DFT results

Within PBEsol+D3(BJ)+SOC, the (100) Ga₅Ti₂ surface (No. 127) (t_film = 18.1 Å) (remark: doubtful: it includes the strain energy of another functional's geometry) is found to have a surface formation energy of 2.34 J m⁻². Within HSE06, InScO (No. 166) is found to have a DOS within ~0.2 eV of EF of 0.313 states/eV per atom. Mo₂Ti₃ (No. 166) was studied in MACE-MPA-0 (machine-learned potential), where its minimum optical phonon frequency ω_min at the Γ point (imaginary modes negative) equals 167.6 1/cm. Within r²SCAN+rVV10, Ge₂Bi₂Te₅ (No. 160) is found to have a unit cell dimension a of 4.262 Å and a c of 54.33 Å.